rev-vdW-DF2//r2SCAN+rVV10 run on β-Si3N4(0001) surface with 6.0 NH2/nm² and 6.0 NH/nm², reaction N-H* + Ta(NMe2)5 → N-Ta(NMe2)4* + HNMe2 (first ligand exchange), 1.50 nm² surface cell (remark: r2SCAN+rVV10 missed its lab check on barriers; includes a rearrangement after desorption) finished: overall energy barrier including desorption (largest rise from any state to a later one) = 1.62 eV